When a surface Al atom (bonded to 5 O; 2.4 Å below the adsorbate-free surface's top heavy atom) beside reacted AlMe3 (split into C2H6Al (on Al and O) and CH3 (on Al)) on clean amorphous Al2O3 (adsorbed at a surface density of 0.90 × 10¹⁴ per cm²) is calculated with r2SCAN ΔSCF on r2SCAN+rVV10 geometries (remark: its lab check passed, but had no case like this; one small patch, and a learned potential made the glass; its calibration, in a metal, may not carry over; other products may be lower), the Al 2p3/2 core-level binding energy (CLBE, from the surface's pre-adsorption vacuum level, aligned to one measured peak) is 80.01 eV.